DFT results

compound, symmetry, case, functional, remark, result
P substituting for Cu at the coincidence interface of Al-terminated θ-CuAl2(001) with TiN(001), -, "0.72 nm² of interface per solute atom, surface cell ratio 1:4, relative rotation 0°, residual TiN strain 0.3% / 0.3%", RPBE, "the same calculation in r2SCAN missed its lab check; an idealized interface, with no sites tried inside the TiN", "change in ideal work of separation per segregant atom, Rice-Wang thermodynamic model, segregant on the CuAl2 fracture surface (negative if embrittling) -0.98 eV"
gas-phase dissociative electron attachment e⁻ + GeH2(NMe2) → GeH(NMe2) + H⁻, -, -, B2GP-PLYP-D3(BJ)//ωB97X-D3(BJ), not checked against measurements, thermodynamic energy threshold E_thr at 0 K 1.11 eV
magnesium-doped tetragonal Hf0.5Zr0.5O2 (space group P42/nmc) with Mg on 6.25% of its cation sites and compensating vacancies on 3.12% of its O sites, -, "epitaxial constraint: polar phase (111), biaxial strain 0%, orientation of lowest energy for this phase, 1 SQS, Hf15Zr15Mg2O62", DFT (LDA), "the same calculation in r2SCAN+rVV10 missed its lab check; the tetragonal cell is distorted, and is tetragonal only on average", "⟨ε^S⟩, static relative permittivity 30.7; static ε^S33 in the film frame, fourfold axis at ~55° to the film normal 29.4; lowest principal static κ at fixed strain 21.9; intermediate principal component of the static permittivity tensor (clamped) 33.7; ε_max^S (static, largest principal value) 36.6"
polar orthorhombic zirconium oxide, -, point defect Ni_Zr, r²SCAN with HSE06 band edges, less sure for a partly filled d or f shell; an unsure finite-size correction; the host's gap may be too narrow; this method missed its lab check, transition level ε(2−/4−) measured from the VBM 4.87 eV; transition level ε(2−/4−) measured down from the CBM 0.63 eV
α-cristobalite SiO2(101) with 4.9 single silanols per nm², -, "etch step (*NH)3SiF + H2O(g) → (*NH)2SiF(OH) + *NH2 (H2O breaking the Si-N back bond; NH in place of three of the site's O neighbours), 1.63 nm² cell", ωB97M-V//r²SCAN+rVV10, r2SCAN+rVV10 missed its lab check on barriers, "barrier height measured from the adsorbed state 1.61 eV; transition-state energy relative to the separated reactants 0.94 eV; Ea,rev 1.00 eV"
amorphous In-Ga oxide (In:Ga = 3:1), -, "In atom (bonded to 5 O; to 6 O without the defect; 2.51 Å from the defect) at an O vacancy (charge +2; the missing O was bonded to 2 In and 2 Ga; nearest metals In at 2.2 Å, Ga at 2.4 Å, In at 2.5 Å, Ga at 2.6 Å and Ga at 3.4 Å)", LAK on r²SCAN geometries, "such values missed their lab check, which had only other elements; a learned potential made the glass; includes a lasting rearrangement of the glass", ¹¹⁵In C_Q 297 MHz
β-Si3N4, P63/m, "O on N's site, 2c (on the threefold axis) N site, charge +1, no free-carrier scattering, 1e20 defects/cm³, averaged over directions", PBEsol (partly with r²SCAN force constants) + T-matrix and Boltzmann transport, the same calculation in r2SCAN missed its lab check on dopants that give free carriers; the defect's scattering is probably a little low; this method makes the pure crystal's conductivity far too high, lattice contribution to thermal conductivity at room temperature including boundary scattering with Lb = 20 nm 22.0 W/mK; lattice contribution to thermal conductivity at room temperature including boundary scattering with Lb = 100 nm 53.8 W/mK; lattice contribution to thermal conductivity at room temperature including boundary scattering with Lb = 1000 nm 108 W/mK
amorphous In-Zn oxide (In:Zn = 1:2), -, "O atom (bonded to 1 In and 3 Zn; 3.69 Å from the defect) at interstitial H (charge +1; as a hydroxyl; nearest metals Zn at 2.4 Å, Zn at 2.6 Å, Zn at 2.6 Å, Zn at 2.6 Å and Zn at 2.7 Å)", DFT-r2SCAN, such values missed their lab check; a learned potential made the glass; the structure isn't a minimum in HSE06, nuclear quadrupole coupling constant C_Q of ¹⁷O 1.86 MHz; EFG tensor asymmetry 0.72